Calculated properties

| crystal | case | functional | remark | relative energy with respect to AbC AbC stacking [meV per unit cell] | perpendicular distance between facing atomic planes of neighbouring layers [angstrom] |
|---|---|---|---|---|---|
| bilayer of BiTeCl (Te-Bi-Cl from the bottom) in AbC BcA stacking | stacking notation starts at the bottom, capitals mark anions | rev-vdW-DF2 | not checked against measurements; sensitive to the choice of valence shells | 7.31 | 3.034 |